DFT results

Task: estimate the r²SCAN result for monoclinic ZrPt3Se8 (P2/m) (-0.8% biaxial strain parallel to (001)).
Answer: calculated band gap 0.00 eV

Q: What does PBEsol give for Fe7Pt8Ni (Cmmm)?
A: The density of states within about 0.4 eV of the Fermi level is 0.876 states/eV per atom, the spin polarisation near the Fermi level is -32.96 % and the largest spin moment on one atom is 2.901 μB.

Q: What does r²SCAN give for cubic Sr2ScReO6 (Fm-3m) (+0.75% biaxial strain parallel to (001)) (remark: doubtful)?
A: The spin polarisation near the Fermi level is 99.40 % and the largest spin moment on one atom is 1.558 μB.

Q: What does MACE-MPA-0 (machine-learned potential) give for LuNbO2 (R-3m)?
A: The elastic constant C44 is 97.95 GPa, the Poisson's ratio (Hill average) is 0.311, the longitudinal speed of sound in a polycrystal is 5.642 km/s, the transverse speed of sound in a polycrystal is 2.954 km/s and the elastic Debye temperature is 426.6 K.